GGA-PBEsol predicts that Rb2Ca2H4ClF [I4/mmm] has a theoretical lowest direct bandgap of 2.751 eV.
LAK gives CMgTi$_{3}$ [Pm$\bar{3}$m, #221] a theoretical band gap of 0.00 eV.
GGA-PBEsol predicts that LiZrRuAs [F-43m] has a cell volume per atom of 14.6 Å³/atom.
DFT-LDA predicts that Ca$_{3}$Se$_{2}$Te [P$\bar{3}$m1, #164] has a ΔH$_{f}$ of -1.95 eV atom⁻¹.
GGA-PBEsol predicts that Hg$_{2}$Se$_{2}$SnTe [Imm2, #44] (remark: without LO-TO splitting) has an ω$_{max}$(Γ) of 172 cm^-1.
GGA-PBEsol predicts that CdF$_{10}$HgIn$_{2}$ [P$\bar{1}$, #2] (keeping the ZnHgIn$_{2}$F$_{10}$ lattice) (remark: without LO-TO splitting) has an ω$_{max}$(Γ) of 558 cm^-1.
mBEEF predicts that SnSTe [P63mc] (+2% uniaxial strain along [1-100], other dimensions held) has an average DOS within approximately ±0.2 eV of the Fermi level of 0.158 states/eV per atom.
GGA-PBEsol predicts that MgO$_{8}$P$_{2}$Sn [C2/m, #12] (remark: without LO-TO splitting) has an ω$_{max}$(Γ) of 1216 cm^-1.